ωB97X-D3(BJ) run on gaseous Cu(OH)(Me-amd)⁻, singlet, rearranged, anion of: (N,N'-dimethylacetamidinato)(hydroxo)copper finished: Cu–O distance = 1.842 Å, minimum interatomic separation between Cu and N = 1.899 Å
ωB97X-D3(BJ) run on gaseous CuO2⁻, triplet, anion of: copper dioxide finished: Cu–O interatomic distance (central atom to ligand) = 1.740 Å, ∠O–Cu–O = 180 degrees